Calculated properties

| Crystal | Case | Functional | Remark | Energy of reaction of ½Cl2 with the oxygen vacancy of charge 0 to give a filled site of charge +1 (Fermi level at the bottom of the conduction band, negative if energetically favourable) [eV] | Energy of reaction of ½Cl2 with the oxygen vacancy of charge +2 to give a filled site of charge +1 (Fermi level at the bottom of the conduction band, negative if energetically favourable) [eV] |
|---|---|---|---|---|---|
| Cl on O's site in amorphous InGaZnO4 of low density (5.24 g/cm³) | at an O site originally bonded to Ga at 1.82 Å, Zn at 1.90 Å, In at 2.11 Å | r2SCAN | a learned potential made the glass; not checked against measurements; one site in one model | -2.30 | -2.82 |